Calculated properties

At the MS-PBEl level, the (100) surface of ZrAl2Si [I4/mmm] (3.8 Å film) shows an electronic DOS in a window of about ±0.2 eV centered on the Fermi energy of 0.803 states/eV per atom.

According to HSE06, a (10-10) film of BaSr2Au6 (about 7 Å thick ({11-20} on the underlying hexagonal axes)) has an electronic DOS in a window of about ±0.2 eV centered on the Fermi energy of 0.198 states/eV per atom.

At the v2-sregTM level, Sc$_{4}$AgZn [P4/mmm] shows an electronic DOS in a window of about ±0.2 eV centered on the Fermi energy of 1.525 states/eV per atom.

According to LDA, the WMoGe$_{2}$Si$_{2}$(010) surface [Amm2] (4.6 Å thick) (remark: doubtful) has an electronic DOS in a window of about ±0.2 eV centered on the Fermi energy of 0.682 states/eV per atom.